First-principles data

When V2O5 [I-4] is calculated with r2SCAN+rVV10, the total magnetic moment per atom is 0.0 μ_B/atom. When Sb2Sc3Se [Immm, No. 71] is calculated with r2SCAN+rVV10, the total magnetic moment per atom is 0.0 μ_B/atom. When Al2Ge5O13 [P2/m, No. 10] is calculated with r2SCAN+rVV10, the total magnetic moment per atom is 0.0 μ_B/atom. When ZnHfN2 [P3m1] is calculated with HSEsol, the total magnetic moment per atom is 0.0 μ_B/atom. We ran r²SCAN on RuIr4 intermetallic [I4/m, No. 87] and found that its total magnetic moment per atom is 0.0 μ_B/atom. When B3BiHf2 [P-3m1, No. 164] is calculated with r²SCAN, the total magnetic moment per atom is 0.0 μ_B/atom. We ran r2SCAN+U+rVV10 on the copper gallium oxide CuGa2O4 [P21/m, No. 11] and found that its total magnetic moment per atom is 0.0 μ_B/atom. When TeS2 [R-3m] is calculated with HSE06+D3, the total magnetic moment per atom is 0.0 μ_B/atom. We ran r2SCAN+rVV10 on Ir2Si3Te3 [R-3] and found that its total magnetic moment per atom is 0.0 μ_B/atom. We ran r2SCAN+rVV10 on the potassium scandium indium selenide KSc3In2Se6 [C2/m, No. 12] and found that its total magnetic moment per atom is 0.0 μ_B/atom. We ran r²SCAN on the yttrium hafnium nitride Y2Hf2N3 [C2/m, No. 12] and found that its total magnetic moment per atom is 0.0 μ_B/atom. We ran r2SCAN+rVV10 on Ca2MgPb2SnTe6 [C2/m, No. 12] and found that its total magnetic moment per atom is 0.0 μ_B/atom. When beta-GaS [P63/mmc] is calculated with rev-vdW-DF2, the total magnetic moment per atom is 0.0 μ_B/atom. We ran r²SCAN on C3GaNSi3 [P63mc, No. 186] and found that its total magnetic moment per atom is 0.0 μ_B/atom. We ran PBEsol on Dy5Lu3Ir2In2 intermetallic [F-43m, No. 216] (remark: 4f moments left out) and found that its total magnetic moment per atom is 0.0 μ_B/atom. When Br32Ca16Cs15I16V [Cm, No. 8] is calculated with r2SCAN0 (remark: the magnetic order is undecided), the total magnetic moment per atom is 0.1 μ_B/atom.